crystal  case  functional  remark  log10 of the net rate per site in s⁻¹, ignoring competing reactions (150 °C)  log10 of the net rate per site in s⁻¹, ignoring competing reactions (250 °C)  log10 of the net rate per site in s⁻¹, ignoring competing reactions (350 °C)  log10 of the net rate per site in s⁻¹, ignoring competing reactions (450 °C)
methylated amorphous SiO2 (a model of SiOCH), with 2.8 Si-CH3 and 1.4 OH per nm², carrying the product of O-H* + RuCp2 → O-Ru(C5H5)* + CpH  reaction Ru(C5H5)* + H2 → RuH(C5H5)* + H* (with that H on an atom that held the fragment), 1.45 nm² surface unit cell, gas-phase pressure of 10 Pa  transition-state theory on optB88-vdW//r2SCAN+rVV10  not checked against measurements; one patch of a glass that a learned potential made; the product can fall back, so it assumes a further step that takes 1 s; the slab may have a lower form  -17.9  -16.4  -15.4  -14.7